Computed values

When AgInSeS [I212121] is calculated with HSEsol, the calculated E_gap is 1.15 eV.
We ran MS2 on Mg17GaAl11 [Cm] and found that its volumetric mass density is 2.26 g/cc and its density of states at the Fermi level is 0.32 per eV per atom.
When a neutral oxygen vacancy (V_O) in Sr2NiScPO3 [P4/nmm] is calculated with r2SCAN, the change in total supercell magnetisation on introducing a vacancy is 0.78 Bohr magnetons.
We ran r2SCAN on the (10-10) surface plane of V3GaC2 [P6_3/mmc] and found that its WF is 4.25 eV.
When Rh2NbIn [I4/mmm] is calculated with r2SCAN+rVV10, the volume per atom is 15.9 Å3/atom.
We ran r2SCAN on Fe2IrGa [F-43m] and found that its E_form of the lowest-energy stoichiometric antisite pair is 0.03 eV.
We ran r2SCAN on TiNiOs [P63/mmc] and found that its ΔEf is -0.46 eV/atom.
When the (111) surface plane of TiTaN [P4/nmm] is calculated with r2SCAN+rVV10, the WF is 3.39 eV.
We ran r2SCAN on MnBO3 [C2/c] and found that its area-averaged γ of the equilibrium crystal shape (ECS) is 0.69 J m⁻², its largest {hkl} Wulff area fraction is 71 %, its Wulff shape flatness is 1.43, its elongation of the crystal's equilibrium form is 1.3, its equilibrium morphology sphericity is 0.789 and its formation energy at a particle size of 5 nm is -2.258 eV/atom.
When the (010) surface of CdSnSbP [Cc] is calculated with r2SCAN+rVV10, the ionisation energy I at the semilocal level is 4.91 eV and the CBM depth below vacuum (semi-local functional) is 4.42 eV.
We ran r2SCAN on Sc7NbMo12O48 [P1] and found that its volumetric mass density is 3.12 g/cc, its energy above the lowest-energy combination of other phases is 25 meV per atom and its atomization energy per atom is 6.12 eV/atom.
We ran r2SCAN+rVV10 on CaSn2F6 [P-1] and found that its self-trapping energy EST for electrons is 0.63 eV and its electron polaron level below the CBM is 1.91 eV.
When the (001) surface plane of WAl [P4/nmm] is calculated with r2SCAN, the surface formation energy is 1.31 J m⁻².
Measurements on Co2FeAl (Fm-3m) find a saturation moment per atom of 1.24 μB (Heusler). When full-Heusler Co2FeAl is calculated with r2SCAN, the magnetic moment per atom is 1.25 μB/atom.
We ran r2SCAN on LaNiZn4 [P-6m2] and found that its mean energy for a set of vacant lattice sites is 0.83 eV.
We ran r2SCAN+rVV10 on KPb15Se16 [Im-3m] and found that its bulk modulus B is 53 GPa.